- Mg₂ZnO₃ (Immm, No. 71), +3.6% shear strain between [010] and [100]: r²SCAN mean lattice thermal conductivity at 300 K 17.36 W/(m K), mean lattice thermal conductivity at 300 K with a single isotope of each element 17.84 W/(m K)
- Rb₂PdCl₄ (P4/mmm, No. 123): PET-MAD-S 1.6+D3(BJ) (machine-learned potential) mean lattice thermal conductivity at 300 K 0.933 W/(m K), lattice thermal conductivity across the c axis at 300 K 0.912 W/(m K), lattice thermal conductivity along the c axis at 300 K 0.974 W/(m K), mean lattice thermal conductivity at 300 K with a single isotope of each element 0.936 W/(m K)
- Sr₂Ga₂O₅ (C2/m, No. 12): PET-OMat-S (machine-learned potential) mean lattice thermal conductivity at 300 K 2.922 W/(m K), mean lattice thermal conductivity at 300 K with a single isotope of each element 2.925 W/(m K)
- ZrO₂ (Pca2₁, No. 29): PET-OMat-S (machine-learned potential) mean lattice thermal conductivity at 300 K 6.535 W/(m K), mean lattice thermal conductivity at 300 K with a single isotope of each element 6.582 W/(m K) [lab value: ZrO2 (phase not stated): thermal conductivity = 0.0195 W/(cm K) (ceramic, 298 K)]